We ran r²SCAN+rVV10 on r²SCAN geometries on an added K atom in a-SiOCN (11% H) (charge +1, Fermi level at mid-gap, mean over cells' lowest sites) (remark: not checked against measurements; the glass is a bond-switching model) and found that its insertion energy relative to bulk K is -1.95 eV and its formation energy with μ_K set to the energy of an isolated K atom is -2.87 eV.
When amorphous InGaZnO$_4$ with an O vacancy, quenched at a rate of 270 K/ps (mean over samples) is calculated with r²SCAN + transition-state theory (remark: a learned potential made the glass; not checked against measurements), the trap-limited defect diffusivity at 100 °C as log10(D in cm²/s), E$_F$ at the CBM, trapping in charge state 0 is -20.0, the trap-limited defect diffusivity at 200 °C as log10(D in cm²/s), E$_F$ at the CBM, trapping in charge state 0 is -16.1, the trap-limited defect diffusivity at 300 °C as log10(D in cm²/s), E$_F$ at the CBM, trapping in charge state 0 is -13.5 and the trap-limited defect diffusivity at 400 °C as log10(D in cm²/s), E$_F$ at the CBM, trapping in charge state 0 is -11.7.
When an O atom (bonded to 2 In and 2 Zn at 2.08 to 2.21 Å) in indium zinc oxide (amorphous, 1 In per 5 Zn) (defect-free, quenched sample 1) is calculated with LAK on r²SCAN geometries (remark: such values missed their lab check; a learned potential made the glass), the ¹⁷O quadrupolar coupling constant C_Q is 3.26 MHz.
When phenol adsorbed on Ru(0001), with a quarter layer of O in hcp hollows (2×2) (coverage 0.99 per nm², intact) is calculated with r²SCAN+rVV10 (remark: not checked against measurements), the adsorption energy, negative when adsorption is favourable is -1.24 eV.
When the ligand transfer F* + SiCl4 → Cl* + SiFCl3, which hands Cl to a top Sn atom (originally bonded to 5 O and 1 F) on rutile SnO$_2$(110) fluorinated to a coverage of 9.3 F atoms/nm² (1.29 nm² cell) is calculated with r²SCAN+rVV10 (remark: sensitive to the slab's thickness), the ZPVE correction to the activation barrier from the adsorbed state is -0.01 eV, the ZPVE correction to the saddle-point energy relative to isolated reactants is 0.01 eV, the ZPE correction to E$_{ads}$ before reaction is 0.01 eV and the difference in zero-point vibrational energy between the separated products and the separated reactants is 0.01 eV.
We ran LC-ωPBE-D3(BJ)/SMD//B3LYP-D4 on aqueous Nb-O scission with H₃PO₄ as the etching species (NbO(OH)₂-ONbO(OH)₂ cluster for Nb₂O₅) (pathway with the entering group first bound to the metal, at 1 M etchant with 3 more explicit waters) (remark: this method missed its lab check; in ωB97M-V/SMD it lies below a neighboring minimum, so is no barrier from that side; includes the metal's uptake of water; the metal may hold too few waters; forms with a further bridge, which can be much lower, were left out) and found that its TS2 free energy referenced to the free reactants (H-transfer step, T = 25 °C) is -11.5 kJ mol⁻¹ and its Gibbs free energy of the fourth transition state (Nb-O bond cleavage) relative to the separated reactants at 25 °C is -7.6 kJ mol⁻¹.
We ran r²SCAN-D4/SMD//B3LYP-D4 on aqueous-phase Si–O bond scission by H$_3$PO$_4$ + H$_3$O⁺ in the SiO$_2$ model cluster Si(OSiH$_3$)$_2$(OH)-OSiH$_3$ (3 further explicit waters, etchant at 1 mol/L, its parts already together, associative path) (remark: this method missed its lab check) and found that its ΔG‡(25 °C, largest rise from reactants or any earlier minimum) is 63.9 kJ mol⁻¹ and its log10 of the reaction rate per bond in 1/s from the Eyring equation at 25 °C with the preassociated etchant complex at 1 M is 1.6.
When B substituting for Si at the coincidence interface of tetragonal MoSi2(110) with β-Si3N4(0001) (one solute atom per 0.53 nm², matched at 3:1 surface cells, rotated by 29.9°, Si3N4 strained by 3.1% and 2.8%) is calculated with DFT (r2SCAN) (remark: not checked against measurements; an idealized interface, with no sites tried inside the Si3N4; may not be fully relaxed; the fracture surfaces are metastable; includes a transfer of charge that parted faces wouldn't have), the ΔE$_{seg}$ (substitutional site in bulk MoSi$_2$ → Si$_3$N$_4$ fracture surface, < 0 if bound) is 0.44 eV.